Crystal  Symmetry  System  Theory  Remark  Result
aqueous conversion of [Ru(HO2)3(H2O)3]⁺ (distorted octahedral, singlet, ligand bound by 3 O, protonated at O ×3) to [Ru(HO2)3(H2O)2]⁺ (trigonal bipyramidal, singlet, ligand bound by 3 O, protonated at O ×3)  -  balanced by liquid water; ligand, in any protonation state: peroxide  LC-ωPBE-D3(BJ)/SMD//B3LYP-D4 with no outer waters  not checked against measurements; a structure keeps a stray imaginary mode  standard Gibbs energy change at 25 °C -6.9 kJ/mol
ZrO₂:Ce (Pca2₁, Ce on 12.5% of cation sites)  -  +2% biaxially strained (111) film, disorder represented by a single Zr₂₈Ce₄O₆₄ SQS, concerted polarization flip, polar and spacer layers exchanging roles  LDA  the same calculation in r2SCAN+rVV10 missed its lab check; real films switch at far lower fields  intrinsic coercive field from the path's steepest slope (forward) 5.2 MV/cm; intrinsic coercive field from the path's steepest slope (backward) 4.8 MV/cm
3C-carborundum  F4̄3m  B_C–B_C, 3C polytype, charge +1, spin 1/2, about Cs symmetry, nucleus: C with 4 Si at 1.89 to 1.90 Å, 2.97 Å from the atom with the most spin  HSE06  probably depends on the cell's size  isotropic ¹³C hyperfine coupling a 21.6 MHz; axial ¹³C hyperfine coupling b (A∥ = a + 2b) 12.1 MHz; net spin on the atom (in its Voronoi cell) 0.118 electrons; net s spin on the atom (in its PAW sphere) 0.005 electrons; net p spin on the atom (in its PAW sphere) 0.072 electrons
Si vacancy near the SiO₂ interface with fully relaxed (001)-oriented Si₀.₂₅Ge₀.₇₅  -  distance to interface 1 = 0.2 Å, in a-SiO₂, nearest neighbors 2 × O, 2 × Si  HSE06  one site in one model; one charge is only metastable; the defect moves or rebonds away from this site; includes a wider rearrangement of the stack; this method missed its lab check; includes rebonding  vertical level above valence band of Si0.25Ge0.75 (charge -1 to 0) -0.06 eV; relaxation energy after the vertical transition (charge -1 to 0) 1.03 eV; mass-weighted displacement ΔQ between the charge states (0/-1) 23.2 amu^½ Å
the reaction HCHO* → HCO* + H* on Mo(110) precovered with 6.2 I per nm²  -  1.12 nm² cell  RPBE//rev-vdW-DF2  -  activation barrier from the adsorbed reactant 0.37 eV; reverse activation barrier from the separately adsorbed products 0.87 eV; energy of the transition state less that on the clean surface, both relative to the gas 1.20 eV
In/MgO(100) (single adatom, bare surface)  -  -  rev-vdW-DF2  the same calculation in r2SCAN+rVV10 missed its lab check on barriers  hopping diffusion barrier in the easiest direction 0.025 eV
Si(100)-2×1 surface saturated with H–Si–Si–OH dimers, all oriented the same way within a row  -  C atom (in C10H10Ni; bonded to H, 2 C and Ni; one of 8 alike) of reacted NiCp2 (inserted into a surface Si-Si bond), adsorbed at an areal density of 0.85/nm²  HSE06 ΔSCF on r2SCAN+rVV10 geometries  not checked against measurements; the surface is metastable, as it has a lower form; other products may be lower  core-level C 1s binding-energy shift (relative to C bonded to 4 H in gaseous CH4) -1.64 eV
anatase titanium(IV) oxide  I4₁/amd  Zn_Ti, M_tot = 2 μ_B at q = +2, M_tot = 1 μ_B at q = +1  HISS  the same atoms are lower as another defect; such values missed their lab check  vertical emission energy if radiative (electron capture at charge +2) 1.68 eV
an extra H atom in amorphous Ta4N  -  in one cell, at the highest saddle of the easiest endless path, with nearby atoms Ta 1.79, Ta 1.92, Ta 1.98, N 2.04 Å away, without zero-point energy  PBEsol on rescaled r2SCAN geometries  not checked against measurements; for H in metallic glasses such barriers are mostly above the measured ones; a learned potential made the glass  activation energy of permeation (per atom, from H2 gas) 0.00 eV; activation energy of diffusion 0.69 eV
surface step CCC* → C2* + C* over Al/Cu-terminated θ-CuAl₂(101)  -  -  r2SCAN+rVV10//rev-vdW-DF2  not checked against measurements; the surface itself rearranges  reaction energy (each species adsorbed separately) 0.51 eV
a-SiO₂ bearing 4.1 Si–CH₃ groups per nm²  -  one impact of a neutral 25 eV Xe atom, incident along the normal, aimed at a point 0.1 Å from the highest Si atom, on a line that passes 1.28 Å from H 1.7 Å above the top and 1.40 Å from C 0.8 Å above the top, slab at 0 K, at the moment of the greatest force on the projectile  r2SCAN molecular dynamics  the total energy wasn't well conserved; one trajectory, not a mean; a learned potential made the glass  kinetic energy of the projectile 9.50 eV
zinc-blende aluminum monophosphide  -  In_Al, electrically neutral  HSE06 (partly with r2SCAN force constants) + T-matrix  not checked against measurements  lowest resonant phonon-scattering frequency (sharp or broad, from the scattering phase shifts) 2.5 THz
a-HfO₂/1L-MoS₂ heterostructure  -  Hf atom (bonded to 6 O at 1.92 to 2.39 Å; 2.5 Å from the defect's centre; 6.1 Å into the amorphous HfO2 from the interface) at an O vacancy (charge +2; 4.2 Å into the amorphous HfO2 from the interface) in a stack  HSE06 on HSE06+D3(BJ) geometries  one small model of the interface  intrinsic-atomic-orbital (IAO) charge of Hf (ground state) 1.54 e
reaction HfCp2(NH)Cl* + H* → HfCp2(NH)* + HCl* on Hf/N-terminated HfN(100)  -  -  harmonic transition-state theory on RPBE//rev-vdW-DF2  the barrier may be far too high, as the path may not begin at the reactant's lowest pose; the path's real top is probably higher; probably too high; only an estimate, as no saddle converged; a reactant or product has no intact minimum  log10 of the forward rate constant in s⁻¹ (200 °C, per site at unit coverages) -11.4; log10 of the forward rate constant in s⁻¹ (300 °C, per site at unit coverages) -6.6; log10 of the forward rate constant in s⁻¹ (400 °C, per site at unit coverages) -3.3
O vacancy near the interface of monoclinic HfO₂(001) on amorphous SiO₂  -  z = 1.5 Å into m-HfO₂, with z = 0 at interface 1  HSE06  one site in one model; a metastable level; the defect moves or rebonds away from this site; its rebonding leaves an atom further out short of a bond; this method missed its lab check  transition level above valence band of monoclinic HfO2 (+1/0) 3.76 eV; transition level above valence band of monoclinic HfO2 (0/-1) 5.67 eV
monoclinic ZrO2  P21/c  N on O's site next to Ti on Zr's site, charge +2, spin 1/2, on the O site with 3 Zr at a mean 2.09 Å, about C1 symmetry, nucleus: Zr with 7 O at 2.02 to 2.29 Å, 3.07 Å from the atom with the most spin  DD-PBE0 on HSE06 geometries  not checked against measurements; the sign means little, as η is near 1  quadrupole coupling eQVzz/h of ⁹¹Zr 28.3 MHz
bixbyite diindium trioxide  -  Se_O, q = +4, Se relaxed off-site to a vacancy–interstitial-like geometry, no electron–phonon scattering, defect density 1e20 cm⁻³  HSE06 (partly with r2SCAN force constants) + T-matrix and Boltzmann transport  the same calculation in r2SCAN missed its lab check on dopants that give free carriers; the defect's scattering is probably a little low  mean phonon-defect scattering rate (0.5 THz) 0.67 ns⁻¹; mean phonon-defect scattering rate (1 THz) 16 ns⁻¹; mean phonon-defect scattering rate (1.5 THz) 210 ns⁻¹; mean phonon-defect scattering rate (2 THz) 270 ns⁻¹; mean phonon-defect scattering rate (3 THz) 210 ns⁻¹; mean phonon-defect scattering rate (4 THz) 200 ns⁻¹
BAs:Ge (F-43m, N_Ge = 5.7×10²⁰ cm⁻³, 1.56% of B sites)  -  neutral dopants in a periodic supercell, undoped r2SCAN lattice parameters, without SOC  LAK on r2SCAN geometries  not checked against measurements  number of free electrons per dopant 1
alpha-quartz germanium(IV) oxide  -  Hf_Ge–Hᵢ, charge 0, spin 1/2, about C1 symmetry, nucleus: O with 2 Ge at 1.73 to 1.80 Å, 1.8 Å from the atom with the most spin  HSE06  this charge is never the stable one  net p spin on the atom (in its PAW sphere) 0.118 electrons
gas-phase ligand-exchange reaction MoF₅ + BCl₃ → MoClF₄ + BCl₂F  -  -  r2SCAN-D4//ωB97X-D3(BJ)  not checked against measurements  activation enthalpy at 298 K (from separated reactants, doublet path) -19.6 kJ/mol
amorphous In-Ga-O with In:Ga = 1:2  -  Ga atom (neighbours O at 1.77, 1.78 and 1.78 Å; nearest metal Ga at 2.88 Å; 2.45 Å from the defect) at an O vacancy (charge +2; the missing O was bonded to 3 Ga; nearest metals Ga at 2.1 Å, Ga at 2.4 Å, Ga at 2.5 Å, In at 3.2 Å and Ga at 3.3 Å)  HSE06 on r2SCAN geometries  such values missed their lab check; a learned potential made the glass  quadrupole coupling C_Q of ⁷¹Ga 66.8 MHz; field-gradient asymmetry η 0.09
β-Si3N4(10-10) with 4.5 NH2 and 4.5 NH per nm², after adsorbing 6.0 HCl per nm²  -  1.32 nm² cell  r2SCAN+rVV10  -  mean Bader charge before the modification (surface Si bonded to 1 Cl of the added atoms) 3.21 e; mean Bader charge after the modification (surface Si bonded to 1 Cl of the added atoms) 3.17 e; mean length of the intact back bonds to N before the modification (surface Si bonded to 1 Cl of the added atoms) 1.733 Å; mean length of the intact back bonds to N after the modification (surface Si bonded to 1 Cl of the added atoms) 1.709 Å
ZnInGaO4  R3m  interstitial B, ordered model, charge +3  PBEsol  -  on-site force constant of B (softest direction) 12.7 eV/Å²; on-site force constant of B (intermediate direction) 42.3 eV/Å²; on-site force constant of B (stiffest direction) 45.8 eV/Å²
cerium-doped HfO₂, monoclinic P21/c polymorph, 12.5% cation-site doping  -  film constrained in plane to the (001) net of the polar phase, biaxially strained by 0%, own lowest-energy orientation, alloy modeled by one Hf₂₈Ce₄O₆₄ SQS  LDA  not checked against measurements  energy relative to the polar Pca21 film -11.4 meV per formula unit
reaction ScCp2Cl* → ScCpCl* + (Cp)* on Al/Sc-terminated Al3Sc(111) precovered with 10.3 Sc per nm²  -  periodic surface cell of 2.03 square nanometres  r2SCAN+rVV10//rev-vdW-DF2  the same calculation in rev-vdW-DF2 missed its lab check on clean surfaces' barriers; may include the slab's own magnetism; the program warned about an electronic state; DFT didn't follow the whole path; it binds differently on the clean surface; the clean surface's value is doubtful  energy of the transition state less that on the clean surface, both relative to the gas -1.76 eV
1.56 at.% V-substituted Ge (Fd-3m, impurity density 6.8×10²⁰ cm⁻³)  -  periodically doped with neutral impurities, r2SCAN cell parameters from before doping, excluding SOC, CB edge read at the L point  r2SCAN  not checked against measurements  mean energy of the second-lowest minority-spin V d level in the conduction band (above the valence band edge) 2.94 eV; bottom of the second-lowest minority-spin V d level in the conduction band (above the valence band edge) 2.74 eV; top of the second-lowest minority-spin V d level in the conduction band (above the valence band edge) 3.12 eV; filling of the second-lowest minority-spin V d level in the conduction band 0.0 %; share on V of the second-lowest minority-spin V d level in the conduction band 40 %
titanium monosilicide  Pnma  Pt impurity, rich limits from the elemental reference phases or the onset of spontaneous vacancy formation, neglecting secondary compound phases  PBEsol on r2SCAN geometries  the same calculation in r2SCAN missed its lab check  equilibrium activation energy of diffusion by Ti vacancies, from its most stable site (Ti-rich) 9.16 eV; equilibrium activation energy of diffusion by Ti vacancies, from its most stable site (Si-rich) 4.52 eV
2H-MoSe₂ (space group P63/mmc) with Br replacing 1% of the Se atoms (3.2×10²⁰ cm⁻³)  -  layered bulk crystal, periodic neutral dopants, pristine r2SCAN+rVV10 cell, no SOC  r2SCAN on r2SCAN+rVV10 geometries  not checked against measurements  shift of the valence band edge on doping (aligned at the host's cores) -0.013 eV; spectral weight kept by the valence band edge 99 %; share of the valence band edge on Br 0.1 %; spin splitting of the valence band edge (minority minus majority) 0.005 eV; shift of the conduction band edge on doping (aligned at the host's cores) -0.046 eV; spectral weight kept by the conduction band edge 79 %
hydroxylated bixbyite Y2O3(111), with 3.1 bridging OH per nm²  -  O atom (in ClMoO2; bonded to Mo) of reacted MoO2Cl2 (split into ClMoO2 (on O and Y) and Cl (on Y)), coverage 0.52 per nm²  PBEsol ΔSCF on r2SCAN+rVV10 geometries  its lab check passed, but had no case like this; other products may be lower  core-level O 1s binding energy (from the vacuum level of the adsorbate-free surface, calibrated to one measured line) 534.75 eV; core-level O 1s binding-energy shift (relative to the substrate's own line) 1.60 eV
HfO2  Pca21  Sc on Hf's site next to Ti on Hf's site, charge 0, spin 1/2, about C1 symmetry, nucleus: O with 3 Hf at 2.13 to 2.21 Å and 1 Ti at 2.28 Å, 2.61 Å from the atom with the most spin  HSE06  a lower, rearranged state exists; the electron may be partly the host's own  net p spin on the atom (in its PAW sphere) 0.034 electrons
RhAl  Pm-3m  dissolved Sb, rich limits set by the pure elements or spontaneous vacancies, ignoring other compounds  optB86b-vdW on r2SCAN geometries  the same calculation in r2SCAN missed its lab check; this route is in doubt  equilibrium activation energy of diffusion by Al vacancies, from its most stable site (Rh-rich) 1.44 eV; equilibrium activation energy of diffusion by Al vacancies, from its most stable site (Al-rich) 3.17 eV
cadmium(II) telluride  -  In_Cd–Hᵢ, charge 0, C3v symmetry, local vibrational mode: the 2nd highest of 3, a bend or wag of H across its bond to In, 2-fold degenerate  RPBE at r2SCAN's lattice  -  harmonic wavenumber (64-site cell, one k-point) 534 cm-1